Within r²SCAN+SOC, AlAu₂La₂ in P4/mbm is found to have a density of electronic states g(E) within roughly 0.4 eV on either side of the Fermi level of 0.660 states/eV per atom.
TcSrO₃ in C2/m was studied in HISS, where its computed minimum direct band gap equals 2.132 eV.
A neutral Ag-on-Ni antisite (site 3 of 3) in La2Ni4AgP3 in P-4m2 (30-atom cell, from the pure elements) was studied in PBEsol, where its formation enthalpy equals 1.2 eV.
Within mBEEF, the (0001) surface of MoIr3 in P63/mmc (4.4 Å film) is found to have a density of electronic states g(E) within roughly 0.2 eV on either side of the Fermi level of 1.090 states/eV per atom.
A (112̄0) slab of InNbS₂ in P6̄m2 (6.6 Å film) was studied in HSE12s (remark: doubtful: it includes the strain energy of another functional's geometry), where its surface energy per unit area equals 1.1 J/m2.
Within r²SCAN, a neutral Bi(Pd) center (site 1 of 3) in BiIn₂Pd₈ in P4/mmm (33-atom cell) is found to have a density of electronic states g(E) within roughly 0.4 eV on either side of the Fermi level of 0.293 states/eV per atom.
A Hf(Nb) center in MoNb in Pm3̄m (25% Hf) was studied in WC, where its density of electronic states g(E) within roughly 0.4 eV on either side of the Fermi level equals 0.989 states/eV per atom.
Within HSE06, Al₃CuAs₂Se₂ in P4̄m2 is found to have a computed largest energy gap near the Fermi level of 2.068 eV and a computed E_gap (HOMO-LUMO) of 2.068 eV.
Sc₂S₃ in Fddd was studied in r²SCAN, where its volume equals 21 Å3/atom.
Within HSE06, a (112̄0) slab of NiLaSb in P6₃/mmc (4.4 Å film) is found to have a computed minimum direct band gap of 0.727 eV.
Within PBEsol, ZnSnSiO5 in Amm2 is found to have a unit cell dimension a of 9.935 Å, a b-axis lattice constant of 3.699 Å and a unit cell dimension c of 9.785 Å.
A (112̄0) slab of Al₄Cu₃ in R3m (6.8 Å film) was studied in PET-OMat-S (machine-learned potential), where its surface energy per unit area equals 1.1 J/m2.
CoMoVTi in P4mm was studied in r²SCAN, where its unit cell dimension a equals 3.028 Å and its unit cell dimension c equals 5.974 Å.
A Hf(Ca) center (15-fold site) in Ga₃Cu₈Ca₃ in P1̄ (1 in 6) was studied in r²SCAN, where its unit cell dimension a equals 4.158 Å, its b-axis lattice constant equals 7.822 Å, its unit cell dimension c equals 7.880 Å, its average distance from the impurity site to the 15 nearest atoms equals 2.957 Å and its relative change in volume per atom equals -2.512 %.
A neutral Zn vacancy in Ca2Pt3Zn in R-3m (24-atom cell) was studied in SOGGA11, where its density of electronic states g(E) within roughly 0.4 eV on either side of the Fermi level equals 0.429 states/eV per atom.
Ga₆P₂As₃Sb in Pmm2 was studied in optB86b-vdW, where its computed largest energy gap near the Fermi level equals 0.211 eV and its computed E_gap (HOMO-LUMO) equals 0.211 eV.